Computed values

crystal; symmetry; theory; net spin moment [μB/atom]
SrPtBi; Pnma, No. 62; r2SCAN+rVV10; 0.00
CaLuNi; Cmcm; DFT (r2SCAN); 0.00